| Crystal | Symmetry | Method | ρ_calc [g/cm³] | avg. NN distance r_NN [angstrom] | a-axis lattice constant [angstrom] | Lattice parameter c [angstrom] | Average Cd-site bond length (6 nearest neighbors) [angstrom] |
|---|---|---|---|---|---|---|---|
| CaCdC2O6 | R-3 | GGA-PBEsol | 3.823 | 1.500 | 4.987 | 16.49 | 2.305 |